DFT results

DD-r2SCANH with spin-orbit coupling gives LiN4ReSr2 (space group #11) an E_g^dir − E_g (DD-r2SCANH) of 0.00 eV.